DFT results

## MgBe2As2 (P-3m1)
DFT-r2SCAN results
magnetic moment: 0.00 μB per atom

## Mn₂Co₃IrSi₂ (P4̄m2)
DFT-r2SCAN results
magnetic moment: 1.25 μB per atom